Calculated properties

Formula & Space group & Method & Result \\
\hline
Cu2TcI6 & R-3 & r2SCAN+rVV10 & first-neighbor distance r(Cu–I) 2.51 Å; first-neighbor distance r(Tc–I) 2.74 Å \\
Sr2Zn3GaSn4 & P-4m2 & r²SCAN & first-neighbor distance r(Zn–Sn) 2.61 Å; first-neighbor distance r(Ga–Sn) 2.77 Å; first-neighbor distance r(Sr–Sn) 3.58 Å \\
LiTl2AlF6 & Fm-3m & r²SCAN & first-neighbor distance r(Al–F) 1.84 Å; first-neighbor distance r(Li–F) 2.23 Å; first-neighbor distance r(Tl–F) 2.89 Å \\
La2SiTe & R-3m & r2SCAN+rVV10 & first-neighbor distance r(La–Si) 3.08 Å; first-neighbor distance r(La–Te) 3.31 Å \\
MnPtO4 & I41md & r2SCAN+U & first-neighbor distance r(Mn–O) 1.89 Å; first-neighbor distance r(Pt–O) 1.96 Å \\
Cs3MoF6 & Fm-3m & r2SCAN+U & first-neighbor distance r(Mo–F) 2.06 Å; first-neighbor distance r(Cs–F) 2.78 Å \\
CsAgNpCl6 & Imma & r2SCAN+U & first-neighbor distance r(Ag–Cl) 2.41 Å; first-neighbor distance r(Np–Cl) 2.57 Å; first-neighbor distance r(Cs–Cl) 3.42 Å \\
CaNiZn & C2/m & r²SCAN & minimum Ni–Ni interatomic distance 2.39 Å; first-neighbor distance r(Ni–Zn) 2.42 Å; first-neighbor distance r(Ca–Ni) 2.78 Å \\
ZrVAt6 & P-31m & r2SCAN+rVV10 & first-neighbor distance r(V–At) 2.92 Å; first-neighbor distance r(Zr–At) 2.96 Å \\
HfTi3Sb2As2 & P3m1 & r²SCAN & first-neighbor distance r(Ti–As) 2.55 Å; first-neighbor distance r(Hf–As) 2.65 Å; first-neighbor distance r(Ti–Sb) 2.82 Å \\
BaPm2PtO5 & P4/mbm & r²SCAN & first-neighbor distance r(Pt–O) 2.01 Å; first-neighbor distance r(Pm–O) 2.30 Å; first-neighbor distance r(Ba–O) 2.96 Å \\
Y3Ni2Sn4 & C2/m & r²SCAN & first-neighbor distance r(Ni–Sn) 2.56 Å; first-neighbor distance r(Y–Ni) 2.85 Å; first-neighbor distance r(Y–Sn) 3.13 Å \\
HoPSe4 & P-1 & r2SCAN+rVV10 & first-neighbor distance r(P–Se) 2.16 Å; first-neighbor distance r(Ho–Se) 2.82 Å \\
LaPdPt2Ga2 & P-3m1 & r²SCAN & first-neighbor distance r(Pt–Ga) 2.53 Å; first-neighbor distance r(Pd–Ga) 2.76 Å; first-neighbor distance r(La–Pt) 3.20 Å \\
YCm4N5 & I4/m & r²SCAN & first-neighbor distance r(Y–N) 2.47 Å; Cm–N nearest-neighbor distance 2.50 Å \\
CsAl3S5 & P21/c & r2SCAN+rVV10 & first-neighbor distance r(Al–S) 2.19 Å; first-neighbor distance r(Cs–S) 3.58 Å \\
K3Zn4F12 & Im-3m & r²SCAN & first-neighbor distance r(Zn–F) 1.99 Å; first-neighbor distance r(K–F) 2.76 Å \\
Ni5Rh2Zn & Fmmm & r²SCAN & first-neighbor distance r(Ni–Rh) 2.49 Å; minimum Ni–Ni interatomic distance 2.50 Å; first-neighbor distance r(Ni–Zn) 2.54 Å \\
Hf3Zr3FeSn2 & P-62m & r²SCAN & first-neighbor distance r(Zr–Fe) 2.61 Å; first-neighbor distance r(Hf–Sn) 3.01 Å \\
Sc4Zn3Ga & R-3m & r²SCAN & first-neighbor distance r(Sc–Zn) 2.84 Å; first-neighbor distance r(Sc–Ga) 2.89 Å \\
Tl5CeSe4 & C2/m & r2SCAN+rVV10 & first-neighbor distance r(Tl–Se) 2.94 Å; first-neighbor distance r(Ce–Se) 2.95 Å \\
Ca2Cu4Ga3Si & P-4m2 & r²SCAN & first-neighbor distance r(Cu–Ga) 2.43 Å; first-neighbor distance r(Cu–Si) 2.43 Å; first-neighbor distance r(Ca–Cu) 3.14 Å \\
NiAsO2 & R-3m & r2SCAN+U & first-neighbor distance r(As–O) 1.88 Å; first-neighbor distance r(Ni–O) 2.04 Å \\
Ba2PdSn3 & Fmmm & r²SCAN & first-neighbor distance r(Pd–Sn) 2.64 Å; first-neighbor distance r(Ba–Sn) 3.69 Å \\
Zr2Ni3Si & P63/mmc & r²SCAN & first-neighbor distance r(Ni–Si) 2.42 Å; first-neighbor distance r(Zr–Ni) 2.76 Å \\
La2Rh3PdGe4 & P-4m2 & r²SCAN & first-neighbor distance r(Rh–Ge) 2.46 Å; first-neighbor distance r(Pd–Ge) 2.53 Å; first-neighbor distance r(La–Ge) 3.26 Å \\
La2Cu3AlGe4 & P-4m2 & r²SCAN & first-neighbor distance r(Cu–Ge) 2.43 Å; first-neighbor distance r(Al–Ge) 2.57 Å; first-neighbor distance r(La–Ge) 3.23 Å \\
Ta2Sb5S12 & C2/m & r2SCAN+rVV10 & first-neighbor distance r(Ta–S) 2.42 Å; first-neighbor distance r(Sb–S) 2.50 Å \\
Ca2Pt3InGe4 & P-4m2 & r²SCAN & first-neighbor distance r(Pt–Ge) 2.44 Å; first-neighbor distance r(In–Ge) 2.69 Å; first-neighbor distance r(Ca–Ge) 3.23 Å \\
ThCr2Si2-type SmIr2Si2 & - & r²SCAN & first-neighbor distance r(Ir–Si) 2.40 Å; first-neighbor distance r(Sm–Si) 3.15 Å \\
C2H9MnNO7P2 & Cc & r2SCAN+U+rVV10 & first-neighbor distance r(H–O) 0.99 Å; first-neighbor distance r(N–H) 1.03 Å; first-neighbor distance r(H–C) 1.09 Å; first-neighbor distance r(P–O) 1.50 Å; first-neighbor distance r(Mn–O) 2.11 Å \\
AcMgPuO6 & P312 & r²SCAN & first-neighbor distance r(Pu–O) 2.00 Å; first-neighbor distance r(Mg–O) 2.09 Å; first-neighbor distance r(Ac–O) 2.53 Å \\